Computed values

Compound, System, Theory, Remark, Heaped or upright minus flat-lying energy difference [eV]
a 6-atom Re cluster on bare TiC(100), unreacted with the surface, r2SCAN+rVV10, this method missed its lab check, 1.45